{"formula": "rutile-type iridium oxide", "case": "neutral N interstitial (N_i), periodic cell with 24 atoms", "xc": "DFT (PBEsol)", "maximum change in position of a host atom [Å]": 1.260}
{"formula": "ThPt2Si2", "sg": "P4/nmm", "case": "neutral Si interstitial, 30-atom cell", "xc": "r2SCAN meta-GGA", "maximum change in position of a host atom [Å]": 0.895}
{"formula": "SnCdTe2", "sg": "R-3m", "case": "neutral Sn self-interstitial (Sn_i), periodic cell with 28 atoms", "xc": "DFT (PBEsol)", "maximum change in position of a host atom [Å]": 2.757}
{"formula": "Ga2S2Te", "sg": "I4_1md", "case": "neutral Ga self-interstitial (Ga_i), periodic cell with 30 atoms", "xc": "DFT (PBEsol)", "maximum change in position of a host atom [Å]": 0.703}